HSE06 + one-dimensional multiphonon theory run on 4H-silicon carbide, ruthenium interstitial, net spin 0 μB at charge 0 and 1 μB at charge -1 (remark: one charge is never the lowest (negative U); such values missed their lab check badly, and real capture can be far faster) finished: direct multiphonon-emission cross section for conduction-band electron capture at room temperature, q = 0 = 1.9e-15 cm², direct multiphonon-emission cross section for conduction-band electron capture at 150 K, q = 0 = 2.3e-15 cm², direct multiphonon-emission cross section for conduction-band electron capture at 450 K, q = 0 = 1.7e-15 cm², electron capture coefficient Cn at room temperature by direct multiphonon capture, initial charge state 0 = 3.7e-08 cm³/s, activation energy of the electron capture cross-section near 300 K, charge state 0 = -0.01 eV